First-principles data

| compound | symmetry | system | functional | remark | result |
|---|---|---|---|---|---|
| Al2GaTe3 | C2/m | - | HSE | - | calculated band gap 1.99 eV |
| GaBi2Se4 | R-3m | - | r2SCAN+rVV10 | the magnetic order is undecided | net magnetic moment 0.00 μB/atom |
| GaCu3Nb2 | P63/mmc | - | r²SCAN | - | formation energy -0.13 eV/atom |
| MgZnTe2 | P-4m2 | Au on Mg's site | the study of a defect (r2SCAN+rVV10, against HSE06's band edges, with one trapped carrier's self-interaction removed) | - | defect's formation energy in mid-gap, under the growth that favours it 0.46 eV |
| Ta2BaRb2O7 | I4/mmm | - | r²SCAN | - | bulk modulus 97 GPa |
| Heusler GaMnCo2 | Fm-3m | - | r²SCAN | - | shear modulus 102 GPa; Young's modulus 261 GPa |
| ZrYSb | I4/mmm | - | r²SCAN | - | volume 25.4 Å³/atom |
| MgPo | F-43m | - | r2SCAN+rVV10 | - | density-of-states mass of the electrons 0.12 mₑ; density-of-states mass of the holes 3.01 mₑ; electrons' least distance to the next band, among the states near their edge 3.77 eV; electron mass in the lightest direction 0.12 mₑ; electron mass in the heaviest direction 0.12 mₑ; distance from the electrons' edge to the other spin's 0.00 eV |
| padmaite (PdBiSe) | - | (100) surface plane | RPBE | - | adsorption energy of CO by RPBE -0.38 eV; adsorption energy of COOH by RPBE 0.03 eV; adsorption energy of CO less that of COOH by RPBE -0.41 eV |
| PdLu2O4 | Cmce | neutral O monovacancy | r²SCAN | - | change of the net moment by a vacancy 0.00 μB |
| TmCuGa | Imm2 | temperature: 1200 | PET-OMat, by classical dynamics | - | mean linear thermal expansion from 300 K to 1200 K in dynamics under a universal potential 19.0 10⁻⁶/K |
| Ga2Se5 | C2 | - | r2SCAN+rVV10 | - | calculated least direct gap 1.87 eV |
| PtNi2Si4 | R-3m | (10-10) surface plane, spin-unpolarized | r²SCAN | - | surface energy 1.64 J/m2 |
| Ta2HfN4 | Cmcm | (023) surface plane | the study of adsorption in BEEF-vdW (on RPBE's structures) | - | spread of the adsorption energy of O over BEEF-vdW's ensemble 0.23 eV |
| TcSn16Ca7O32 | Cm | - | r²SCAN | with spin-orbit coupling | energy above competing phases 141 meV/atom |
| ZrHfN2 | R-3m | H interstitial | r²SCAN | - | binding energy of one added H atom -1.31 eV; volume that one added H atom takes up 3.1 Å³; change of the cell's net moment with one H atom added 0.00 μB |
| Mg5MnRh6 | Cmmm | - | r²SCAN | - | calculated band gap 0.00 eV |
| CuGa2AsS2 | I-4m2 | - | a search for surface states (r2SCAN) | - | calculated reach of empty surface states into the gap 0.00 eV; calculated reach of filled surface states into the gap 0.00 eV; calculated part of the gap that surface states fill 0.00 eV |
| PtGd2 | Pnma | - | r²SCAN | - | calculated band gap 0.00 eV |
| Ti2SiN | P63/mmc | (10-10) surface plane, slab: large | r²SCAN | - | adsorption energy of H by r2SCAN -0.20 eV |
| SrP3 | C2/m | - | r2SCAN+rVV10 | - | bulk modulus 54 GPa |
| Ga6Zr5Sc5 | Cm | - | r²SCAN | - | net magnetic moment 0.00 μB/atom |
| PtLa2BaO5 | P4/mbm | - | r²SCAN | - | bulk modulus 125 GPa |
| TaLiTeO6 | R3 | - | HSE | - | calculated least direct gap 4.68 eV |